Formula  Symmetry  System  Method  Strain energy [meV/atom]  Average in-plane stress (tensile positive) [GPa]
TiMo6  Fmmm  -0.8% biaxial strain in the (010) plane  EAM (force field)  2.693  -3.448